Computed values

Calculations on the band of the O-H stretch of OH bonded to Si (2 modes per cell) at the reacting site after the step O-HfBr3* + H2O → O-HfBr2(OH)* + HBr (earlier: HfBr4 binds at O-H and loses Br as HBr) on α-cristobalite SiO2(101) with 4.9 single silanols per nm² (1.6 nm² cell) with r2SCAN+rVV10 (remark: not checked against measurements; the product may have lower forms) yield a surface-normal component of the infrared intensity per cell of 17 km/mol.